DFT results

compound & space group & system & functional & remark & result \\
\hline
La2ZnAl3 & R-3m & - & DFT (LDA) & - & bulk modulus K 73 GPa \\
krypton (Kr) & Pm-3n & - & rVV10 & - & lowest optical-branch frequency at the BZ center (negative for an imaginary mode) 13.28 1/cm \\
GeHfN2O & Cm & - & PET-MAD-S 1.6+D3(BJ) (machine-learned potential) & - & cell volume per atom 17 A^3/atom \\
Li2BaSnTe2Se2 & Fmm2 & on the lattice of Li2SrSnTe2Se2 & DFT (PBEsol) & without LO-TO splitting & highest Γ-point phonon frequency 330 1/cm \\